Compound, Space group, Theory, Result
YCu3Au2, No. 191, DFT-r2SCAN, Y 4d contribution to N(EF) in states per eV per Y atom 0.68; Cu 3d contribution to N(EF) in states per eV per Cu atom 0.13; Au 5d contribution to N(EF) in states per eV per Au atom 0.071
Ca3Cu2Au4, C2/m, DFT-r2SCAN, K0 70 GPa
MnIr3, No. 139, DFT-r2SCAN, d ln M/d ln V 1.04; bulk modulus (K) 284 GPa
Ba2Mn2AlF11, No. 145, r2SCAN+U, ⟨q_Bader⟩(Ba) 1.76 e; ⟨q_Bader⟩(Mn) 1.64 e; ⟨q_Bader⟩(Al) 2.63 e; ⟨q_Bader⟩(F) -0.86 e
SrIrPdGaSn, No. 129, DFT-r2SCAN, n(Ga 4p) per atom summed over filled states 2.3; band center ε_4p − EF of occupied Ga states -2.91 eV; n(Sn 5s) per atom summed over filled states 1.5; band center ε_5s − EF of occupied Sn states -7.53 eV; n(Sn 5p) per atom summed over filled states 2.8; band center ε_5p − EF of occupied Sn states -3.20 eV
MgRh2Bi, No. 123, DFT-r2SCAN, "Drude plasma energy ħΩ_p 5.63 eV; √⟨v_F²⟩ 8.13 ×10⁵ m/s; ρ0λ product 13.5 ×10⁻¹⁶ Ω m²; ħω_p,min 4.47 eV; plasma frequency along the direction where it is highest 7.41 eV; resistivity × MFP along the best axis 7.87 ×10⁻¹⁶ Ω m²"
Al2SbO6, P42/mnm, DFT-r2SCAN, n(O 2p) per atom summed over filled states 5.0; band center ε_2p − EF of occupied O states -2.57 eV
CaNiRhAs2, No. 119, DFT-r2SCAN, unscreened Drude plasma energy 3.93 eV; smallest eigenvalue of the unscreened plasma frequency tensor 3.64 eV; lowest plasmon excitation energy 16.65 eV; solar-weighted absorptance of an optically thick sample 46 %; light transmittance τv of a 10 nm layer 32 %; energy width ΔE of the hyperbolic window 0.00 eV
Ba2RuRhSi2, No. 115, r2SCAN+rVV10, Ba 5d contribution to N(EF) in states per eV per Ba atom 0.61; Ru 4d contribution to N(EF) in states per eV per Ru atom 0.46; Rh 4d contribution to N(EF) in states per eV per Rh atom 0.22; Si 3p contribution to N(EF) in states per eV per Si atom 0.26
AgAu2Sn4, No. 12, DFT-r2SCAN, interband ε2 at 3 eV 9.1; interband ε2 at 5 eV 3.6
Cs3GeAsSe5, No. 14, r2SCAN+rVV10, ΔEf -0.95 eV/atom
Y2Fe5C4, Fmmm, DFT-r2SCAN, yttrium electric field gradient (Vzz) -4.78 ×10²¹ V/m²; EFG asymmetry parameter η at the Y site 0.27; carbon electric field gradient (Vzz) 1.01 ×10²¹ V/m²; EFG asymmetry parameter η at the C site 0.81